missing oxygen atom in amorphous In-Si-Zn oxide with In, Si and Zn in the atomic ratio 3:1:2 by HISS (remark: a learned potential made the glass; not checked against measurements; in r2SCAN it would probably ionise first at most sites; a larger cell would probably lower r2SCAN's barrier at most sites) => inter-site standard deviation of the lowest single-step vacancy migration energy, charge 0 0.85 eV
Cl_O defect in a-In-Ga-Zn-O with a cation ratio of In:Ga:Zn = 4:2:3 by DD-PBE0 (remark: a learned potential made the glass; not checked against measurements; a lower hop is often missed; one hop doesn't show how mobile it is) => σ over sites of the minimum single-hop migration barrier, Cl at q = +1 0.52 eV
interstitial O in amorphous In-Zn oxide (In:Zn = 2:1) by DD-PBE0 (remark: a learned potential made the glass; not checked against measurements; it may sooner change its charge at most sites; a lower hop is often missed) => standard deviation over sites of the lowest single-hop barrier (charge -2, the spare oxide ion moves on) 0.34 eV, standard deviation over sites of the lowest single-hop barrier (charge 0, the O-O bond passes to another pair of O) 0.30 eV
Cl_O defect in a-In-Ga-Zn-O with a cation ratio of In:Ga:Zn = 1:2:1 by r2SCAN meta-GGA (remark: a learned potential made the glass; not checked against measurements; a lower hop is often missed; one hop doesn't show how mobile it is) => σ over sites of the minimum single-hop migration barrier, Cl at q = +1 0.30 eV
missing oxygen atom in amorphous In-Mg-Zn oxide with In, Mg and Zn in the atomic ratio 3:1:2 by DD-PBE0 (remark: a learned potential made the glass; not checked against measurements; only 5 of 12 sites gave a value; in r2SCAN it would probably ionise first at most sites; a larger cell would probably lower r2SCAN's barrier at most sites) => inter-site standard deviation of the lowest single-step vacancy migration energy, charge 0 0.24 eV
missing oxygen atom in amorphous In-Hf-Zn oxide with In, Hf and Zn in the atomic ratio 3:1:2 by DD-PBE0 (remark: a learned potential made the glass; not checked against measurements) => inter-site standard deviation of the lowest single-step vacancy migration energy, charge +2 0.29 eV
H at an interstitial site of a-InGaSnZnO (In:Ga:Sn:Zn = 2:1:1:2) by HSE06 hybrid DFT (remark: a learned potential made the glass; not checked against measurements) => standard deviation over sites of the lowest single-hop barrier for proton transfer to another O, charge +1 0.25 eV
interstitial F in amorphous InGaZnO4 of low density (4.75 g/cm³) by HISS (remark: a learned potential made the glass; not checked against measurements; a lower hop is often missed; one hop doesn't show how mobile it is) => σ over sites of the minimum single-hop migration barrier, F at q = -1 0.50 eV